DFT (r2SCAN) gives Cu4MnZr [F-43m, #216] a formation energy from the elements of -0.14 eV/atom.
r2SCAN-L gives IrKS2 [R3m, #160] (remark: doubtful: it includes the strain energy of another functional's geometry) a formation energy from the elements of -0.84 eV/atom.
DFT (PBEsol) predicts that Rh3Ru [P6_3/mmc, #194] has a formation energy from the elements of 0.04 eV/atom.
DFT (PBEsol) predicts that Au2CuLa [Cmcm, #63] has a formation energy from the elements of -0.47 eV/atom.
DFT (LDA) gives titanium aluminide [I4_1/amd, #141] (remark: doubtful: it includes the strain energy of another functional's geometry) a formation energy from the elements of -0.37 eV/atom. As measured, TiAl (δ) has a formation enthalpy of -73.9 kJ/mol.
DFT (LDA) predicts that Ba2O5S [C2, #5] has a formation energy from the elements of -2.03 eV/atom.
MACE-MPA-0 (machine-learned potential) gives Fe4PdPt [F-43m, #216] a formation energy from the elements of -0.04 eV/atom.
hybrid DFT (HSE06) predicts that Cu4GeS4SiTe4Zn2 [Amm2, #38] (remark: doubtful: it includes the strain energy of another functional's geometry) has a formation energy from the elements of -0.40 eV/atom.
rVV10 gives PtTeSe4 [C2/m] a formation energy from the elements of -0.12 eV/atom.
DFT (PBEsol) predicts that SrCaMgP2 [Cmc21] has a formation energy from the elements of -1.10 eV/atom.
r2SCAN+SOC predicts that Hf2IrSi2 [Immm] (remark: doubtful: it includes the strain energy of another functional's geometry) has a formation energy from the elements of -0.99 eV/atom.
DFT (r2SCAN) predicts that Cu2NiSr [R3m, #160] has a formation energy from the elements of -0.04 eV/atom.
DFT (PBEsol) gives Ag3Mg2Sc2 [R-3m, #166] a formation energy from the elements of -0.20 eV/atom.
DFT (PBEsol) predicts that CaGa2LaPd4 [P-6m2, #187] has a formation energy from the elements of -0.77 eV/atom.
hybrid DFT (HSE06) gives HfO3Zn [R-3, #148] a formation energy from the elements of -2.77 eV/atom.
hybrid DFT (HSE06) predicts that Br3CuFr4 [Cmmm, #65] has a formation energy from the elements of -1.29 eV/atom.